| Formula | Space group | Method | Remark | Result |
|---|---|---|---|---|
| CsCe2CuSeS3 | Cmcm | r2SCAN+rVV10 | - | mean Bader basin volume (Cs) 35.0 Å³; mean Bader basin volume (Ce) 20.7 Å³; mean Bader basin volume (Cu) 14.2 Å³; mean Bader basin volume (Se) 39.2 Å³; mean Bader basin volume (S) 28.8 Å³ |
| La4PN2Te2 | C2/m | r2SCAN+rVV10 | - | sizes of spin moments (with spin-orbit coupling, P) 0.37 μB |
| Cl₈Ga₂PaTl | P2/m, no. 10 | r2SCAN+rVV10 | - | hole mass (at 6° from the normal to the bc plane) 3.9 m_e; hole mass (along b) 5.5 m_e; hole mass (at 6° from c) 16 m_e |
| AgBaInTe₃ | P2₁/m, no. 11 | r2SCAN+rVV10 | - | electron effective mass 0.20 electron masses |
| Ni₁₂Sn₃Te | P4/mmm, no. 123 | r²SCAN | - | absorption of a small sphere in water (400 to 700 nm) 21 μm²/μm³; absorption of a small sphere in water (700 to 1350 nm) 3.0 μm²/μm³ |
| gamma-AlCe₃ | - | r²SCAN | - | reflectance (450 nm) 60 %; reflectance (550 nm) 62 %; reflectance (633 nm) 62 %; reflectance (650 nm) 62 % |
| C₂₄H₄₂As₂Br₂Pd | P-1, no. 2 | r2SCAN+rVV10 | - | calculated band gap 2.26 eV |
| CuPtSr₂ | Amm2, no. 38 | r²SCAN | - | states at Fermi level with spin-orbit coupling 0.41 per eV per atom |
| C6H16Cl2N2 | P21/c | r2SCAN+rVV10 | - | distance to the next valence band 0.00 eV |
| La₂MgPd₄Zn₃ | P-4m2, no. 115 | r²SCAN | - | shear modulus 20.7 GPa; Young's modulus 57.7 GPa; Poisson ratio 0.39; density 7.78 g/cm³; hydrostatic bulk modulus 91.1 GPa; universal anisotropy index 0.19 |
| MnPt₄Zn₃ | I4/mmm, no. 139 | r²SCAN | - | largest spin moment within a sphere 4.03 μB |
| AsCrNi₅ | P4/mmm, no. 123 | r²SCAN | - | nearest neighbours (Ni–As) 2.33 Å; nearest neighbours (Cr–Ni) 2.51 Å; nearest neighbours (Ni–Ni) 2.51 Å |
| Ca2Au3Ga4Sb | P-4m2 | r²SCAN | - | calculated band gap 0.00 eV |
| Sr5As3F | I4/mcm | r2SCAN+rVV10 | - | field gradient Vzz (F) 0.175 ×10²¹ V/m²; field gradient's asymmetry (F) 0.00 |
| Co2GaAl | Fm-3m | r²SCAN | - | mean Bader basin volume (Co) 14.6 Å³; mean Bader basin volume (Ga) 11.7 Å³; mean Bader basin volume (Al) 5.1 Å³ |
| BaGePtSr | R3m, no. 160 | r2SCAN+rVV10 | - | elastic constant (C11) 63.5 GPa; elastic constant (C12) 27.5 GPa; elastic constant (C13) 6.9 GPa; elastic constant (C33) 26.4 GPa; elastic constant (C44) 2.8 GPa; elastic constant (C14) 0.8 GPa |
| BClCrF₄ | C2/m, no. 12 | r2SCAN+U+rVV10 | - | electrons per atom (filled shells, Cr 3d) 4.4; band centre from the valence band top (filled shells, Cr 3d) -1.12 eV; electrons per atom (filled shells, B 2p) 0.8; band centre from the valence band top (filled shells, B 2p) -8.32 eV; electrons per atom (filled shells, Cl 3p) 5.5; band centre from the valence band top (filled shells, Cl 3p) -3.08 eV |
| HfCo5 | P6/mmm | r²SCAN | - | nearest neighbours (Co–Co) 2.36 Å; nearest neighbours (Hf–Co) 2.73 Å |
| CNSe₂Y₄ | P2/m, no. 10 | r²SCAN | - | field gradient Vzz (C) 0.23 ×10²¹ V/m²; field gradient's asymmetry (C) 0.76; field gradient Vzz (N) -0.33 ×10²¹ V/m²; field gradient's asymmetry (N) 0.21; quadrupole coupling size (N) 0.162 MHz; highest NQR line (N) 0.130 MHz |
| Al₂Cl₆OSn | P2₁/c, no. 14 | r2SCAN+rVV10 | - | bulk over shear modulus 2.08; longitudinal sound speed 2.83 km/s; transverse sound speed 1.53 km/s; mean sound speed 1.71 km/s; Debye temperature 172 K; minimum lattice thermal conductivity 0.37 W/(m K) |
| CoCsS₃Tm | Cmcm, no. 63 | r2SCAN+rVV10 | 4f levels left out | calculated least direct gap 1.01 eV |
| Ti₃Zn | Pm-3n, no. 223 | r²SCAN | - | reflectance (450 nm) 59 %; reflectance (550 nm) 64 %; reflectance (633 nm) 65 %; reflectance (650 nm) 65 % |
| CaY₃Zn₂ | P4/mmm, no. 123 | r²SCAN | - | formation energy -0.21 eV per atom |
| CeCsNaSe₃ | P2₁/m, no. 11 | r2SCAN+rVV10 | - | volume 33.3 Å³ per atom |
| O₁₂P₂SZr₂ | Cc, no. 9 | r²SCAN | - | shear modulus 32.3 GPa; Young's modulus 84.8 GPa; Poisson ratio 0.31; density 2.97 g/cm³; hydrostatic bulk modulus 59.5 GPa; universal anisotropy index 2.4 |
| BaHf₂O₇Zn₂ | I4/mmm, no. 139 | r²SCAN | - | calculated least direct gap slope with log volume -9.75 eV; hydrostatic bulk modulus 162 GPa |
| AgBa₂Cl₂O₂ | I4/mmm, no. 139 | r²SCAN | - | mean Bader charge (Ag) 0.85 e; mean Bader charge (Ba) 1.58 e; mean Bader charge (O) -1.20 e; mean Bader charge (Cl) -0.81 e |
| BBe₂F₂O₃Rb | R32, no. 155 | r²SCAN | - | bulk over shear modulus 1.42; longitudinal sound speed 6.06 km/s; transverse sound speed 3.65 km/s; mean sound speed 4.04 km/s; Debye temperature 518 K; minimum lattice thermal conductivity 1.4 W/(m K) |
| VIr2Zn2 | Cmmm | r²SCAN | - | states at Fermi level with spin-orbit coupling 0.52 per eV per atom; cohesive energy with spin-orbit coupling 4.43 eV/atom |
| Fe₂LaO₈Sr₃ | Amm2, no. 38 | HSE06 | - | sizes of the largest moments within atomic spheres (Fe) 3.86 μB; sizes of the largest moments within atomic spheres (O) 0.17 μB |
| Ti2Se2S | R-3m | r2SCAN+rVV10 | - | interband ε2 (0.5 eV) 46; interband ε2 (0.75 eV) 17; interband ε2 (1 eV) 11; interband ε2 (1.25 eV) 15; interband ε2 (1.5 eV) 17; interband ε2 (2 eV) 11 |
| Ni12Pd2Si7 | P-6 | r²SCAN | - | colour CIELAB (L*) 78; colour CIELAB (a*) -1; colour CIELAB (b*) 4; colour CIELAB (C*) 4 |